Simulation summary

r2SCAN+rVV10//rev-vdW-DF2 run on adsorbed HCl splitting into Cl* and H* on the Al/Ir-terminated IrAl (110) facet precovered with 7.8 Cl per nm², 1.02 nm² cell (remark: the same calculation in rev-vdW-DF2 missed its lab check on clean surfaces' barriers; the barrier may be too high, as the path starts above the reactants' lowest state; the layer rearranges into a higher form than its reference, and a lower one may exist; the clean surface's value is doubtful) finished: change in apparent activation energy relative to the clean surface, both measured from the gas phase = 0.82 eV
PBEsol at r2SCAN's lattice run on zircon-type hafnium orthosilicate, V_Si-P_Si pair, charge -3, C1 symmetry (remark: the structure may be metastable in r2SCAN) finished: average distance between the defect P atom and 4 neighboring O atoms = 1.544 Å
rev-vdW-DF2//r2SCAN+rVV10 run on adsorbate-free InAs(001)-β2(2×4), reaction PH3(g) → PH2* + H* (dissociative adsorption) at the two atoms of one dimer (bare As and bare As), the dimer is a top one, 2.96 nm² cell (remark: r2SCAN+rVV10 missed its lab check on barriers) finished: activation barrier relative to the adsorbed state = 1.39 eV, transition-state energy relative to the separated reactants = 0.89 eV, reverse activation barrier with an intermediate as starting state = 1.29 eV
rev-vdW-DF2 run on Mg on B's site beside a vacancy of N in free-standing monolayer h-BN (remark: depends on the cell's size; not checked against measurements) finished: binding energy E_b (neutral pair from neutral constituents, > 0 is attractive) = 5.43 eV
r2SCAN+rVV10 run on (110)-oriented silicon in which every top surface atom carries one H atom, etch step H2O2(g) → H2O (near the surface, with no covalent bond to it) + O (on the site's own Si and its neighbour Si), with the surface's Si-Si (the named bond) parted (the first reaction of H2O2 near the Si-Si chain bond of (*Si)(*SiH)2SiH), 1.25 nm² cell (remark: this method missed its lab check on barriers; another bond may react more easily) finished: activation barrier relative to the adsorbed reactants = 0.80 eV, transition-state energy relative to the separated reactants = 0.60 eV, E_a,rev = 5.42 eV, overall activation energy (maximum energy increase from any state to any subsequent state) = 0.80 eV
r2SCAN on HSE06 geometries run on wurtzite AlN (P63mc), Be on Al's site next to Be on Al's site, charge -1, spin 1/2, about Cs symmetry, nucleus: N with 1 Be at 1.84 Å and 3 Al at 1.86 Å, 2.75 Å from the atom with the most spin (remark: in a test radical the isotropic part was over 25% off the all-electron value) finished: ¹⁴N Fermi contact hyperfine constant = 12.0 MHz, ¹⁴N anisotropic hyperfine constant b (A∥ = a + 2b) = 4.15 MHz
ωB97M-V//ωB97X-D3(BJ) run on the gas-phase dissociation TaO(OH)(OtBu)2⁺ → Ta(OH)(OtBu)2 + O⁺ (remark: not checked against measurements) finished: dissociation energy D_0 = 12.44 eV
DD-PBE0 on HSE06 geometries run on cubic diamond (carbon), Y_C defect, charge +2, spin 3/2, about C3v symmetry, nucleus: C with 4 C at 1.52 to 1.54 Å, 3.57 Å from the atom with the most spin, mean of 6 alike (remark: the ground state is unsure) finished: isotropic ¹³C hyperfine coupling constant = 4.71 MHz, ¹³C anisotropic hyperfine parameter b (A∥ = a + 2b) = 0.85 MHz, net unpaired spin inside the atomic Voronoi polyhedron = 0.018 electrons